Within HSE06 hybrid DFT, the sodium lithium tin oxide Na₃LiSn₂O₆ (C2/m) is found to have a calculated bandgap energy of 4.6 eV.
Co2O3 (C2/c) was studied in r2SCAN+U+rVV10, where its calculated bandgap energy equals 1.8 eV. Measurements on Co2O3 (phase not stated) find a band gap of 1.8 eV (approximate value).
Within r2SCAN meta-GGA, the cadmium aluminum tin arsenide CdAl₃SnAs₅ (P1) is found to have a calculated bandgap energy of 1.4 eV.
RbCsP₂S₆ (Pmmn) was studied in HSE06 hybrid DFT, where its calculated bandgap energy equals 2.9 eV.